Cu2BeSiTe4 [I-42m]; r²SCAN with independent particles and HSE06's gap, at long wavelengths; Δn(ω→0) in the IPA 0.103; n(0) (IPA) 3.11